DFT results

According to SevenNet-l3i5 (machine-learned potential), ordered Ba0.5Sr0.5F2 (P4/mmm, No. 123) has a ΔE_f of -3.94 eV atom⁻¹.
According to HSE06, N8Si3Zr3 (R-3m, No. 166) has an average volume per atom of 10.8 A^3/atom.
At the r2SCAN+SOC level, Cu5PZr (P4/mmm, No. 123) shows an average volume per atom of 14.3 A^3/atom.
At the RPA@r2SCAN level, AuClRb2 (R-3m, No. 166) shows a ΔE_f of -1.27 eV atom⁻¹.